With RPBE, we obtain for a single Pd adatom at a triangular-microfacet step edge (B step) on the (0001) face of Hf (remark: the same calculation in r2SCAN+rVV10 missed its lab check on metal adatoms; the program warned about an electronic state) an adsorption energy at the step foot, relative to the free atom (negative = bound) of -4.715 eV.
With r2SCAN+rVV10, we obtain for one Au adatom at the A step of Ir(111), the step with a square microfacet (remark: this method missed its lab check on metal adatoms) an adsorption energy at the step foot, relative to the free atom (negative = bound) of -4.330 eV.
Calculations on one Bi adatom at the A step of Al(111), the step with a square microfacet with r2SCAN+rVV10 (remark: this method missed its lab check on metal adatoms) yield an adsorption energy at the step foot, relative to the free atom (negative = bound) of -3.222 eV.
With DFT (PBEsol), we obtain for a single Hf adatom at a B step (with a triangular microfacet) of Ru(0001) (remark: the same calculation in r2SCAN+rVV10 missed its lab check on metal adatoms) an adsorption energy at the step foot, relative to the free atom (negative = bound) of -8.415 eV.
With DFT (PBEsol), we obtain for a single Mg adatom at a B step (with a triangular microfacet) of Mg(0001) (remark: the same calculation in r2SCAN+rVV10 missed its lab check on metal adatoms) an adsorption energy at the step foot, relative to the free atom (negative = bound) of -1.467 eV.
With DFT (PBEsol), we obtain for a single Ti adatom at a triangular-microfacet step edge (B step) on the (111) face of Cu (remark: the same calculation in r2SCAN+rVV10 missed its lab check on metal adatoms) an adsorption energy at the step foot, relative to the free atom (negative = bound) of -4.911 eV.
Calculations on one Fe adatom at the A step of Rh(111), the step with a square microfacet with r2SCAN+rVV10 (remark: this method missed its lab check on metal adatoms; the slab's magnetism may be an artefact) yield an adsorption energy at the step foot, relative to the free atom (negative = bound) of -5.277 eV.
With RPBE, we obtain for one Ni adatom at the A step of Pd(111), the step with a square microfacet (remark: the same calculation in r2SCAN+rVV10 missed its lab check on metal adatoms; the slab's magnetism may be an artefact) an adsorption energy at the step foot, relative to the free atom (negative = bound) of -3.687 eV.
With DFT (PBEsol), we obtain for an isolated Hf adatom at a close-packed step edge of Mo(110) (remark: the same calculation in r2SCAN+rVV10 missed its lab check on metal adatoms) an adsorption energy at the step foot, relative to the free atom (negative = bound) of -7.700 eV.
With DFT (PBEsol), we obtain for an isolated Mo adatom at a close-packed step edge of Pt(100) (remark: the same calculation in r2SCAN+rVV10 missed its lab check on metal adatoms; the adatom is metastable, as it's lower once it enters or rearranges the surface; functionals disagree on its spin) an adsorption energy at the step foot, relative to the free atom (negative = bound) of -6.947 eV.
Calculations on one Al adatom at the A step of Os(0001), the step with a square microfacet with r2SCAN+rVV10 (remark: this method missed its lab check on metal adatoms) yield an adsorption energy at the step foot, relative to the free atom (negative = bound) of -5.842 eV.
Calculations on a single Bi adatom at a triangular-microfacet step edge (B step) on the (0001) face of Zn with r2SCAN+rVV10 (remark: this method missed its lab check on metal adatoms; the adatom is metastable, as it's lower once it enters or rearranges the surface) yield an adsorption energy at the step foot, relative to the free atom (negative = bound) of -2.760 eV.